DFT results

Compound, Symmetry, System, Method, Remark, Mean electron mass [electron masses]
Ga4Al2P3As3, Pm, "+3.6% uniaxial strain along [100], other dimensions held", PBEsol+D3(BJ), -, 0.19
C10H11NTe, P-1, at 1 GPa, r2SCAN+D3(BJ), -, 1.87
C20H14S2, P2_1/c, -, rVV10, -, 2.15
UBi2O6, P-3m1, "+3% biaxial strain in the (0001) plane, other dimensions held", r2SCAN, -, 3.84
Li2ZnBr2I2, P1, -1% uniaxial strain along [010], r2SCAN, -, 0.42
Bi4S3Te3, Cm, -1.5% biaxial strain in the (0001) plane, rev-vdW-DF2, doubtful: it relaxed to a cell whose proportions differ from the given one's by over 8%, 0.18
ScBiS3, R3c, -2% biaxial strain in the (0001) plane, SCAN+rVV10, -, 0.65
C6H6BFO2, P2_1/c, -1% biaxial strain in the (010) plane, r2SCAN, -, 2.90